Computed values

r²SCAN ΔSCF on r²SCAN+rVV10 geometries predicts that a surface O atom (bonded to 3 Hf; 2.7 Å below the adsorbate-free surface's top heavy atom; one of 2 alike) beside intact adsorbed CHF3 on clean m-HfO2(001) (surface concentration Γ = 0.95 nm⁻²) (remark: its lab check passed, but had no case like this; the surface is metastable, as it has a lower form; a bond of the surface opens) has a core-level O 1s binding energy (from the vacuum level of the adsorbate-free surface, calibrated to one measured line) of 535.96 eV, a core-level O 1s binding-energy shift (relative to the substrate's own line) of -0.08 eV, an initial-state part of the O 1s shift (relative to the substrate's own line) of -0.17 eV and a final-state (screening) part of the O 1s shift (relative to the substrate's own line) of 0.09 eV.